Simulation summary

rev-vdW-DF2 gives a bilayer of boron phosphide on WSSe (Se-W-S from the bottom) midway between AbA Ba and AbA Cb stacking (sites lettered from the bottom, anions in capitals, strained to a common lattice) (remark: not checked against measurements; sensitive to the choice of valence shells) a stacking energy relative to AbA Ba of -4.83 meV per unit cell and a distance from the top atomic plane of the lower layer to the bottom atomic plane of the upper layer of 3.419 Å.